DFT results

crystal; symmetry; case; method; remark; result
Pd7ScGe2(100) slab; I4/mmm; 6.0 Å slab; HSE06 hybrid DFT; -; vacuum work function 4.5 eV
AuV5(100) slab; Cmmm; 4.4 Å slab; HISS; doubtful: it includes the strain energy of another functional's geometry; surface energy per unit area 2.4 J/m2
SrLaRu2Si2; P4mm; -; WC; -; density of states N(E) averaged over approximately EF ± 0.4 eV 0.637 states/eV per atom
SnSTe; C2; neutral H at an interstitial site (H_i), 24-atom supercell; DFT (PBEsol); -; density of states N(E) averaged over approximately EF ± 0.4 eV 0.325 states/eV per atom
KNa7O4; Imm2; -; HSE06 hybrid DFT; -; mean Na–neighbor distance (3 nearest neighbors) 2.312 angstrom
PbMnBr4; P2/m; sheet, 3 layers; HISS; -; valence band maximum below the vacuum level 7.6 eV
Hg2Zn3Se5; Imm2; (100) surface, 8.2 Å film; HISS; -; calculated Eg 2.4 eV
MnSc3S6; R3; Hf-on-Sc substitution (Hf_Sc) (site 1 of 3), 1 of 9 replaced; r2SCAN meta-GGA; -; energy of substitution -0.2 eV